Simulation summary

- reaction Al(hfac)(CH3)2* → Al(hfac)(CH3)* + CH3* on Ru(0001), hfac: hexafluoroacetylacetonate: harmonic transition-state theory on rev-vdW-DF2 (remark: this method missed its lab check on barriers) decadic logarithm of the forward rate coefficient in s⁻¹ at 200 °C 12.1, decadic logarithm of the forward rate coefficient in s⁻¹ at 300 °C 12.2, decadic logarithm of the forward rate coefficient in s⁻¹ at 400 °C 12.3, lg(k_rev/s⁻¹) at 300 °C, site-normalised, unit coverages 3.8, log10 of the reaction probability per gas-surface collision at 300 °C 0.0
- beta-gallium sesquioxide (C2/m, monoclinic), substitutional N on the O site, charge +2, spin 1/2, on the O site with 3 Ga at a mean 1.91 Å, about C1 symmetry, nucleus: Ga with 4 O at 1.79 to 1.96 Å, 2.8 Å from the atom with the most spin: DD-PBE0 on HSE06 geometries (remark: the isotropic part lacks core polarization) A_iso(⁶⁹Ga) -14.0 MHz, b(⁶⁹Ga) (axial hf term, A∥ = a + 2b) 1.00 MHz